Calculated properties

Q: What does PBEsol give for the (001) surface of Pb2P2S7 (C2) (7.3 Å film)?
A: The electron affinity is 3.83 eV.

Q: What does r2SCAN give for the (100) surface of silver tetrathiophosphate (Ag3PS4) (Pmn2_1) (3.8 Å film)?
A: The electron affinity is 3.42 eV.

Q: What does PBEsol give for the (001) surface of α-cristobalite germanium oxide (P4_12_12) (5.5 Å film)?
A: The electron affinity is 6.04 eV.

Q: What does PBEsol give for the (11-20) surface of KYF4 (R-3m) (5.9 Å film)?
A: The electron affinity is 1.54 eV.

Task: estimate the PW91 result for the (100) surface of t-hafnium dioxide (5.4 Å film).
Answer: electron affinity 2.00 eV
Experimentally, HfO2 (phase not stated) has an electron affinity of 2.5 eV.

Task: estimate the HSE06@PBE result for the (100) surface of LiBeAs (P4/nmm) (7.5 Å film).
Answer: electron affinity 2.52 eV

Q: What does PBE give for the (010) surface of Al2GeSiO7 (Cm) (7.8 Å film)?
A: The electron affinity is 4.47 eV.

Q: What does PBEsol give for the (001) surface of pseudobrookite-type magnesium dititanate (10.0 Å film)?
A: The electron affinity is 3.86 eV.

Q: What does vdW-DF2 give for a sheet of PbSeO3 (P21/m) (2 layers)?
A: The electron affinity is 3.40 eV.

Q: What does PBE+D3(BJ) give for a two-dimensional crystal of In2Sb2Se3Te3 (Cm) (2 layers) (remark: doubtful)?
A: The electron affinity is 4.99 eV.

Q: What does rev-vdW-DF2 give for a two-dimensional crystal of SnGeSSe (Pm) (1 layer) (remark: doubtful)?
A: The electron affinity is 4.01 eV.

Task: estimate the HSE06 result for a two-dimensional crystal of TiPBr (P3m1) (2 layers) (remark: doubtful).
Answer: electron affinity 3.81 eV